Computed values

Task: estimate the r²SCAN+rVV10 result for K2 Mg1 Np2 S6 (space group C2/m).
Answer: absolute value of the nuclear quadrupole coupling constant of magnesium 2.38 MHz and highest Mg NQR frequency 0.696 MHz

Task: estimate the DFT (r2SCAN) result for Au4 Cr1 Pd3 (space group Immm).
Answer: magnetic moment 0.00 μB/atom

Q: What does DFT (r2SCAN) give for Rb2Cu(SO4)2·6H2O (space group P21/c)?
A: The K/G is 2.66, the longitudinal wave velocity is 3.94 km/s, the transverse elastic wave velocity vt is 1.97 km/s, the average speed of sound is 2.21 km/s, the Debye temperature TD is 297 K and the κ_min is 0.89 W/(m K).

Q: What does DFT (r2SCAN) give for Ir1 Mn5 Ti6 (space group Immm)?
A: The absolute local spin moment on Ti including SOC is 0.61 Bohr magnetons and the total spin mag. moment incl. SO coupling is 3.19 μB per formula unit.

Task: estimate the r²SCAN+rVV10 result for C8H24As6BiN2RbS12 (space group R-3).
Answer: in-plane electron effective mass m*ab 0.49 m_0 and electron effective mass along [001] 4.3 m_0

Task: estimate the DFT (r2SCAN) result for Ge2 Sb2 Ta1 Zr1 (space group P4mm) (remark: metallic, and in good metals electrons carry most of the heat).
Answer: K/G 1.46, longitudinal wave velocity 5.02 km/s, transverse elastic wave velocity vt 3.00 km/s, average speed of sound 3.32 km/s, Debye temperature TD 364 K and κ_min 0.83 W/(m K)

Task: estimate the DFT (r2SCAN) result for Au1 Ca6 Pt2 (space group Immm).
Answer: PDOS(EF) of calcium 3d orbitals per eV per atom of Ca 0.23, PDOS(EF) of platinum 5d orbitals per eV per atom of Pt 0.052 and PDOS(EF) of gold 5d orbitals per eV per atom of Au 0.021

Q: What does DFT (r2SCAN) give for C1 Re2 Si2 Th2 (space group C2/m)?
A: The G-modulus is 76.3 GPa, the Young's modulus is 195 GPa, the transverse contraction ratio is 0.27, the mass density is 11.6 g/cm3, the bulk modulus −V(∂P/∂V) is 142 GPa and the universal anisotropy factor AU is 0.74.